First-principles data

With HISS, we obtain for a (112̄0)-oriented C₂FSc₄ surface (space group R3̄m) (film thickness 4.9 Å) a theoretical band gap of 0.00 eV.

Calculations on C15 TiCo2 (space group Fd-3m) with MS-PBEl yield a mean density of states in a window of roughly ±0.4 eV centred on EF of 1.313 states/eV per atom.

Calculations on the Mg-Pd-Au-Bi compound Mg₂Pd₄AuBi (space group R3̄m) with PET-OMat-S (machine-learned potential) yield an elastic modulus C11 of 153.0 GPa, an elastic modulus C12 of 89.89 GPa, an elastic modulus C13 of 79.44 GPa, an elastic modulus C33 of 125.2 GPa and an elastic modulus C44 of 17.03 GPa.

Calculations on an ultrathin sheet of tin platinum sulfide Sn₂PtS₆ with GGA-PBEsol yield a theoretical max. energy gap near EF of 1.452 eV and a theoretical occupied-unoccupied gap of 1.452 eV.

Calculations on the (001) surface of Ge2Si (space group P21) (11.7 Å film, hydrogen-capped) with HLE17 yield a conduction band minimum below the vacuum level of 4.86 eV.

Calculations on an ultrathin sheet of Mo₄S₄Se₆W with r²SCAN yield a lattice parameter along the a axis of 3.263 angstrom, a lattice parameter b of 28.22 angstrom and a z_max − z_min of the atomic positions of 3.493 angstrom.

Calculations on the (001) surface of Ca-Pt-In compound Ca₈PtIn₂ (space group C2/m) (film thickness 6.7 Å) with HSE yield an E_vac − EF of 3.06 eV.

With r²SCAN, we obtain for the (11-20) surface of Ti4GaC2Se (space group P-6m2) (7.8 Å film) an average nearest-neighbor distance ⟨dNN⟩ of 2.199 angstrom, a height difference between the highest and lowest nuclei in the film of 7.663 angstrom and a shortest interatomic distance of 2.029 angstrom.